Calculated properties

scalar-relativistic CCSD(T) predicts that a pair of neutral V and In atoms in vacuum (head-on impact, CM-frame energies, lowest electronic state obtained) (remark: not checked against measurements) has a distance of closest approach (at 1 eV) of 2.089 Å, a distance of closest approach (at 3 eV) of 1.930 Å, a distance of closest approach (at 30 eV) of 1.404 Å, a distance of closest approach (at 100 eV) of 1.102 Å, a distance of closest approach (at 300 eV) of 0.837 Å and a distance of closest approach (at 1000 eV) of 0.606 Å.
B3LYP-D4/C-PCM predicts that the third transition state in the aqueous cleavage of the Si-N bond of Si(NH2)F2-NH2 (a cluster model of silicon nitride) by acid hydrolysis with H3O⁺ (3 further explicit waters, etchant at 1 mol/L, associative path; at this point: H transfer) has a Si-N distance (bond to the leaving group) of 1.774 Å and a magnitude of the imaginary frequency of 650 cm-1.
HSE06 gives a vacancy–Mg defect pair (v_{Zn}–Mg_{Zn}) in indium gallium zinc oxide (InGaZnO₄) [P2/m] (Ga and Zn ordered in rows, charge -1, spin 1/2, about C1 symmetry, nucleus: In with 6 O at 2.09 to 2.24 Å, 4.73 Å from the atom with the most spin) (remark: this charge is never the stable one; the isotropic part lacks core polarization) a principal ¹¹⁵In hyperfine value (smallest in size) of -14.2 MHz, a principal ¹¹⁵In hyperfine value (middle in size) of -16.0 MHz and a principal ¹¹⁵In hyperfine value (largest in size) of -16.1 MHz.
r2SCAN predicts that V_N near the SiO₂/Si₃N₄ interface (d = 6.2 Å from interface 2 into a-Si₃N₄, local coordination 3 × Si) (remark: one site in one model; not converged with the cell's size; the same calculation in HSE06 missed its lab check) has an effective correlation energy U (charge -3) of 1.08 eV.
r²SCAN+rVV10 predicts that one Ar atom in organosilicate glass (SiCOH) with CH2 as a quarter of its bridges (modelled as Si32C16O48H32) (at one cell's bottleneck, in a ring of 10 Si, 3 C and 7 O atoms, centred 1.68 Å from the nearest atom of the undisturbed glass, closest contact Ar to H 2.31 Å, at the transition state) (remark: the glass is a bond-switching model) has a Bader charge of Ar of -0.01 e, a largest displacement of an atom of the glass of 1.02 Å and a strain energy of the glass of 0.60 eV.
r²SCAN+rVV10 gives the reaction Ti-O + H2 → Ti-H + H-O of one molecule with one Ti-O bond in a-TiO₂ (for one representative 1.92 Å Ti–O bond, attacked Ti coordinated by 6 O, leaving O by 3 Ti, at 102° and 160° to the breaking bond) (remark: this method missed its lab check on reaction energies; a learned potential made the glass; other bonds change too; the search is unsure in glasses with a metal; reducing the cations instead may be far more favourable; the attacked bond doesn't fully break) a free energy of reaction (each gas at 1 bar, 25 °C) of 2.21 eV, a free energy of reaction (each gas at 1 bar, 400 °C) of 2.73 eV and a free energy of reaction (each gas at 1 bar, 900 °C) of 3.44 eV.
rev-vdW-DF2//r²SCAN+rVV10 gives the reaction N-H* + MoO2(acac)2 → N-MoO(OH)(acac)2* (MoO2(acac)2 = bis(acetylacetonato)dioxomolybdenum) on non-crystalline Si₃N₄ with 4.3 surface NH₂ and 4.3 surface NH per square nanometer (cell footprint 2.33 nm²) (remark: r2SCAN+rVV10 missed its lab check on barriers; its edge-sharing tetrahedra may be unusually reactive; one patch of a glass that a learned potential made; the slab has a lower form) an activation barrier (from the adsorbed state) of 0.85 eV and a transition-state energy (relative to the separated reactants) of -0.16 eV.
HSE06 gives a regular Si-Si bond near the nitrogen-incorporated SiO₂/Si(001) interface (1.2 Å into the Si from interface 1, total charge 0, reaction: Si-Si + HCl → Si-Cl + H-Si) (remark: one path at one site in one model; not checked against measurements) an energy of the initial state relative to the neutral site alone and HCl in the gas of 0.04 eV and an energy of the final state relative to the neutral site alone and HCl in the gas of 0.13 eV.
r²SCAN+rVV10//rev-vdW-DF2 gives the elementary step CH₃C(C)C(CH₃)O* + * → CH₃C(C)C(CH₂)O* + H* on Ru(0001) (remark: the same calculation in rev-vdW-DF2 missed its lab check) an activation barrier from the adsorbed reactant of 0.52 eV.
harmonic transition-state theory on RPBE//rev-vdW-DF2 predicts that the reaction MoCl4* + H* → MoCl3* + HCl* on Mo(110) precovered with 10.7 H per nm² (1.12 nm² cell) (remark: it may split as it lands; the barrier may be too high, as the path starts above the reactants' lowest state; only an estimate, as no saddle converged; may be too fast, as any rise to the separated fragments isn't counted) has a log10 of the forward rate constant in s⁻¹ (200 °C, per site at unit coverages) of -11.0, a log10 of the forward rate constant in s⁻¹ (300 °C, per site at unit coverages) of -6.6 and a log10 of the forward rate constant in s⁻¹ (400 °C, per site at unit coverages) of -3.6.
ωB97M-V//ωB97X-D3(BJ) gives gaseous Al(OMe)2 (name: dimethoxoaluminium) a Al 3s share of the orbital emptied by vertical ionization of 49 %, a Al 3p share of the orbital emptied by vertical ionization of 24 %, a O 2p share of the orbital emptied by vertical ionization of 14 %, a share of the orbital emptied by vertical ionization that lies outside the free atoms' occupied shells of 6 % and a root-mean-square radius of the orbital emptied by vertical ionization of 1.7 Å.
HSE06 gives calcium- and germanium-codoped wurtzite AlN, with 8.33% and 8.33% of cation sites occupied, respectively (cell and ions relaxed to zero stress, one Al₄₀Ca₄Ge₄N₄₈ SQS cell, single ferroelectric domain) (remark: not checked against measurements) an elastic constant C11 of 351 GPa, an elastic constant C12 of 131 GPa, an elastic constant C13 of 110 GPa, an elastic constant C33 of 330 GPa and an elastic constant C44 of 103 GPa.